Computed values

We ran HISS on C_O + H near the interface of amorphous Al2O3 on amorphous InGaZnO4 (0.1 Å from interface 2 on the amorphous InGaZnO4 side) (remark: one site in one model; includes a wider rearrangement of the stack; an unsure charge correction; its depth differs with its charge; not checked against measurements) and found that its energy gain on capture of a free H atom (positive if bound) without change of the charge state +4 is 1.76 eV and its energy gain on capture of a free H atom (positive if bound) without change of the charge state +2 is 2.25 eV.
When a V_O–H pair near the Al2O3/GaN(0001) heterointerface (1.1 Å inside the a-Al2O3 layer, measured from interface 1 with the Ga-face (0001) of GaN) is calculated with DFT-r2SCAN (remark: one site in one model; includes a wider rearrangement of the stack; a lower structure may be missing; not checked against measurements), the energy released on binding a free H atom with the Fermi level in the middle of the GaN band gap is 2.90 eV.
We ran HISS on oxygen-vacancy–hydrogen complex near the interface of an amorphous ZrO2 film on amorphous Al2O3 (5.2 Å from interface 1 on the amorphous Al2O3 side) (remark: one site in one model; includes a wider rearrangement of the stack; not checked against measurements) and found that its energy gain on capture of a free H atom (positive if bound) without change of the charge state +1 is 4.51 eV.
We ran HISS on N on Si's site with added H near the interface of nitrided SiO2 on Si(001) (distance from interface 1 into the Si: 4.2 Å) (remark: one site in one model; not checked against measurements) and found that its energy gain on capture of a free H atom (positive if bound) without change of the charge state 0 is 3.26 eV, its energy required to remove H as a free atom with EF at the top of the Si valence band is 3.21 eV, its dissociation energy to release a free H atom with the Fermi level at midgap of Si (positive if bound) is 3.26 eV and its energy gained on binding a free hydrogen atom when the Fermi level lies at the conduction band minimum of silicon is 3.10 eV.
When an O vacancy with added H near the interface of amorphous Al2O3 on β-Ga2O3(-201) (5.0 Å into the amorphous Al2O3 from interface 1) is calculated with HISS (remark: one site in one model; a lower structure may be missing; the passivant doesn't stay bonded at the defect; not checked against measurements), the binding energy (positive if bound) relative to a free H atom (Fermi level at the VBM of β-Ga2O3) is 5.87 eV and the binding energy (positive if bound) relative to a free H atom (Fermi level at mid-gap of β-Ga2O3) is 3.20 eV.
We ran DFT-r2SCAN on N on O's site with added H near the interface of amorphous Al2O3 on amorphous InGa3Zn2O8 (0.2 Å into the amorphous InGa3Zn2O8 from interface 1) (remark: one site in one model; a nearby site is lower; a lower state of another sort isn't counted; includes a wider rearrangement of the stack; an unsure charge correction; the passivant doesn't stay bonded at the defect; not checked against measurements) and found that its energy gain on capture of a free H atom (positive if bound) without change of the charge state +5 is 4.55 eV.